Calculated properties

Compound & Symmetry & Theory & Bulk modulus [GPa] \\
\hline
rhombohedral ordered Zn$_{0.5}$Hg$_{0.5}$S$_{0.25}$Te$_{0.75}$ & R3m & Stillinger-Weber (force field) & 51 \\